Simulation summary

## Nb1 O8 Ta1 W2 (Cmm2, no. 35)
PET-OMAD-S (machine-learned potential) results
modulus of rigidity (Hill average): 114.4 GPa
aggregate Young's modulus Y (VRH): 299.5 GPa
Poisson's ratio from the Hill-averaged bulk and shear moduli: 0.309
polycrystalline longitudinal elastic wave velocity v_l: 6.660 km s⁻¹
shear sound speed (polycrystalline): 3.502 km s⁻¹
Debye temperature from elastic wave velocities: 517.9 K